r²SCAN+D3(BJ) predicts that monoclinic Al₂TeSeS₃ (#8) (remark: doubtful: the cell and its end members may not have kept one structure) has an energy of mixing from Al2Te2S3 and Al2Se2S3 in the C2/m structure of -4.932 meV/atom.